First-principles data

1. triclinic Sb2SnSe5 [P1, #1], -1.6% equibiaxial strain in (001): HISS computed VBM–CBM gap 2.37 eV
2. monoclinic Cu2HgGeS2Te2 [C2, #5], +1% equibiaxial strain in (010): HISS computed VBM–CBM gap 1.20 eV
3. trigonal Zr2VS2Se4 [P3m1, #156]: r2SCAN meta-GGA computed VBM–CBM gap 0.00 eV
4. orthorhombic BaAu2P4 [Fddd, #70]: WC (remark: doubtful: the gap is so narrow that the bands may be crossed or inverted) computed VBM–CBM gap 0.11 eV